formula  functional  remark  enthalpy of dissociation at 298 K [kJ mol⁻¹]  reaction entropy at 298 K and 1 bar [J/(mol K)]
gas-phase reaction [HfI4]2 → 2 HfI4  PBE0-D3(BJ)  not checked against measurements  39.2  162